Simulation summary

Task: estimate the r2SCAN result for a Ru substitutional on Al in TiAlN$_2$ (I4$_1$/amd, tetragonal) (ordered phase of the alloy).
Answer: Bader charge of Ru 0.94 e, magnetic moment of Ru 0.0 μB, relaxation volume 2.7 Å³ and shortest Ru-N distance 2.11 Å

Q: What does r2SCAN give for Ru on W's site in amorphous WSi2 (mean over sites) (remark: a learned potential made the glass)?
A: The Bader charge of Ru is -0.88 e, the Bader volume of Ru is 16.9 Å³, the magnetic moment of Ru is 0.0 μB and the distance from Ru to its nearest atom is 2.37 Å.

Q: What does r2SCAN on r2SCAN+rVV10 geometries give for a surface Ru atom (bonded to H and 9 Ru; 1.2 Å below the adsorbate-free surface's top heavy atom) beside the adsorbed product of the step Hf(NMe2)4 → Hf(NMe2)3* + NMe2* on Ru(0001) with one hcp-bound O atom per four top-layer Ru atoms (2×2 periodicity) (0.99 nm⁻² coverage) (remark: the product may have lower forms)?
A: The Bader charge of Ru (ground state) is 0.00 e and the Bader charge of Ru (with the core hole, counting its charge) is -0.28 e.

Task: estimate the r2SCAN on r2SCAN+rVV10 geometries result for a Ru atom (in O3Ru; bonded to 3 O, and to Rh of the surface) of reacted RuO4 (split into O3Ru (on Rh) and O (on Rh)) on bare Rh(111) (coverage 1.01 per nm²) (remark: other products may be lower).
Answer: Bader charge of Ru (ground state) 1.44 e, Bader charge of Ru (with the core hole, counting its charge) 1.02 e and adsorbate's gain of Bader electrons with the core hole (which overstates the charge transfer) 1.13